Computed values

MoSe8TiW2 in Pmm2, orthorhombic, Bi on the Se site (next to 1 Mo and 2 W), 1 of 16 replaced / rev-vdW-DF2 (remark: doubtful: it includes the strain energy of another functional's geometry) / energy of substitution: 2.3 eV
AuGaTiZn in Pmmm, orthorhombic, neutral Ga antisite on the Au site, 32-atom supercell / HSE06 hybrid DFT / DOS within ~0.4 eV of EF: 0.427 states/eV per atom
Cs4Co2Se3SF2 in Cm / r2SCAN meta-GGA (remark: doubtful) / harmonic average of the effective mass of holes over crystal directions: 1.605 mₑ
TaNbCo6 in P4/mmm / DFT (PBEsol) / mean atomic volume: 12 Å³/atom